| Formula | Symmetry | Method | Bulk modulus [GPa] |
|---|---|---|---|
| monoclinic Ag2GeHgS2Te2 | C2 | PBEsol | 46 |
| triclinic CoIrO8Sb2 | P-1 | PET-OMat-S (machine-learned potential) | 93 |